We ran PBE0 on TiSi$_{2}$C$_{3}$ (No. 156) and found that its calculated minimum direct band gap is 2.765 eV.
When MgCdZn2O4 (Pm) (+4.5% shear strain between [100] and [010]) is calculated with WC, the calculated minimum direct band gap is 0.733 eV.